First-principles data

According to PBE force theorem, Monte Carlo, tetragonal Mn2Rh4AlGe in No. 129 (transition: Curie) has a Curie temperature from the magnetic force theorem of 536 K. According to r2SCAN meta-GGA, Li2CuO3 in P3112 has an average volume per atom of 8.1 A^3/atom. According to r2SCAN meta-GGA, rhombohedral Ba2La3As4 in No. 166 has an average volume per atom of 36.6 A^3/atom. At the r2SCAN meta-GGA level, orthorhombic Sc2NiSi2 in No. 71 shows a bulk modulus B of 123 GPa.